DFT results

Within r2SCAN, Y3Pt5 (Cmcm) is found to have a L* value of 80, an a* value of -1, a b* of 5 and a colour coordinate C* (CIELAB) of 5.

tetragonal InRh5Sc2Ge2 (P4/mbm) was studied in r2SCAN, where its ε″ (interband, 3 eV) equals 14 and its ε″ (interband, 5 eV) equals 6.9.